Ti2PdC (space group P63/mmc), (0001) surface, ending in Ti over C by r2SCAN meta-GGA → E_vac − E_F 4.75 eV
rhombohedral IrCo3Zr2(10-11) (space group R-3m, No. 166), Zr-terminated, with Co beneath by r2SCAN meta-GGA → E_vac − E_F 3.91 eV
half-Heusler HfIrSb (space group F-43m), (331) surface, ending in Hf over Ir by r2SCAN meta-GGA → E_vac − E_F 3.59 eV
cubic AlFe3(111) (space group Fm-3m, No. 225), terminated by half a layer of Fe, with Al beneath by r2SCAN meta-GGA → E_vac − E_F 4.18 eV
Mn3AuN (space group Pm-3m), (110) surface, ending in 2 Mn over MnAuN by r2SCAN meta-GGA → E_vac − E_F 3.90 eV
monoclinic Nb12O29(100), terminated by half a layer of O, with Nb, O, half a layer of O, Nb, O, O, half a layer of O and Nb beneath by r2SCAN meta-GGA → E_vac − E_F 3.34 eV
tetragonal Ga2Ru2Mg(100) (space group P4/mbm, No. 127), Mg-terminated, with Ga beneath by r2SCAN meta-GGA → E_vac − E_F 3.42 eV
monoclinic Pt2La5O12(001) (space group C2/m, No. 12), La-terminated, with 2 O beneath by r2SCAN meta-GGA → E_vac − E_F 2.34 eV
orthorhombic ZnPdSc(010) (space group Cmcm, No. 63), terminated by 2 Zn, with Pd beneath by r2SCAN meta-GGA → E_vac − E_F 4.11 eV
cubic Ir3Cr(100) (space group Pm-3m, No. 221), terminated by 2 Ir, with CrIr beneath by r2SCAN meta-GGA → E_vac − E_F 5.34 eV
tetragonal Cu9BaGe4(101) (space group I4/mcm, No. 140), Cu2Ge-terminated, with Cu2Ge and Cu beneath by r2SCAN meta-GGA → E_vac − E_F 4.65 eV
orthorhombic Zn3PtCa4(001) (space group Pmm2, No. 25), Ca-terminated, with Zn beneath by r2SCAN meta-GGA → E_vac − E_F 2.32 eV
TiTa3N4 (space group Pm-3m), (211) surface, ending in half a plane of Ta2N2 over TiTaN2 by r2SCAN meta-GGA → E_vac − E_F 4.16 eV
21R-SiC(01-12) (space group R3m, No. 160), Si-terminated, with C, Si, C and Si beneath by r2SCAN meta-GGA → E_vac − E_F 4.97 eV [measured: SiC (phase not stated): work function = 4.4 eV]
beta-Nb2C(0001), terminated by half a layer of C, with 3 Nb beneath by r2SCAN meta-GGA → E_vac − E_F 4.74 eV
pilsenite (Bi4Te3) (space group R-3m), (0001) surface, ending in Bi over Bi by r2SCAN+rVV10 → E_vac − E_F 4.46 eV
tetragonal Sn3AuBa(101) (space group I4mm, No. 107), terminated by half a layer of Ba, with Sn and Au beneath by r2SCAN meta-GGA → E_vac − E_F 2.82 eV
Pr5GeSi2 (space group I4/mcm), (001) surface, ending in 2 Pr over PrSi2 by r2SCAN meta-GGA → E_vac − E_F 3.02 eV
tetragonal MoTiN2(001) (space group P4/mmm, No. 123), MoN-terminated, with TiN beneath by r2SCAN meta-GGA → E_vac − E_F 3.42 eV
β-MoB2(10-14), MoB2-terminated, with MoB2 beneath by r2SCAN meta-GGA → E_vac − E_F 4.76 eV
trigonal Zn3MgSc2(0001) (space group P-3m1, No. 164), Zn-terminated, with Sc beneath by r2SCAN meta-GGA → E_vac − E_F 4.08 eV
MgAu5Ga (space group P4/mmm), (112) surface, ending in 2 Au over MgAuGa by r2SCAN meta-GGA → E_vac − E_F 4.79 eV
tetragonal Ga3Co(001) (space group P4_2/mnm, No. 136), CoGa-terminated, with Ga beneath by r2SCAN meta-GGA → E_vac − E_F 4.58 eV
hexagonal Ti2GeN(10-11) (space group P6_3/mmc, No. 194), Ti-terminated, with N beneath by r2SCAN meta-GGA → E_vac − E_F 3.56 eV